Computed values

CrSn2 (P6222), +1.5% biaxial strain in the (0001) plane by PBEsol => net spin moment 0.8 μB per atom
Pt<sub>2</sub>Fe<sub>5</sub>Pd<sub>3</sub> (P2/m, no. 10) by PBEsol => net spin moment 1.6 μB per atom
HfTaRu<sub>2</sub>O<sub>8</sub> (C2/m, no. 12) by PBEsol => net spin moment 0.1 μB per atom
MnAgIn<sub>2</sub>Te<sub>4</sub> (I-42m, no. 121), (001) in-plane biaxial strain of +3%, no out-of-plane cell relaxation by HSE06 => net spin moment 0.5 μB per atom
Co4PdCu (P-6), +0.8% uniaxial strain along [11-20] by TM => net spin moment 1.2 μB per atom
Nd<sub>2</sub>NiO<sub>4</sub> (I4/mmm, no. 139) by PBEsol => net spin moment 0.8 μB per atom
Mn<sub>2</sub>NiZnC (P4/mmm, no. 123), UUD spin structure by r2SCAN => net spin moment 0.5 μB per atom
MnPt<sub>6</sub>In (P4/mmm, no. 123) by MS2 => net spin moment 0.5 μB per atom
Cr4MgGa (P4/nmm), on the lattice of Cr4AlGa by PBEsol (remark: doubtful) => net spin moment 0.0 μB per atom
KRhF<sub>6</sub> (R-3, no. 148) by r2SCAN => net spin moment 0.2 μB per atom
CoNiCu<sub>3</sub> (Imm2, no. 44), +5.4% [001]/[010] shear strain by r2SCAN => net spin moment 0.4 μB per atom
RbMnSb (P4/nmm, no. 129) by WC (remark: not the ground state) => net spin moment 1.4 μB per atom
FeB<sub>2</sub> (P6/mmm, no. 191) by PBEsol => net spin moment 0.2 μB per atom
RuPdCo (P3m1, no. 156) by PBEsol => net spin moment 0.6 μB per atom
Cr<sub>2</sub>Pd<sub>3</sub>Pt<sub>3</sub> (Fmmm, no. 69) by r2SCAN (remark: not the ground state) => net spin moment 0.0 μB per atom
CrFe<sub>5</sub>Pd (R3m, no. 160) by r2SCAN (remark: doubtful) => net spin moment 1.8 μB per atom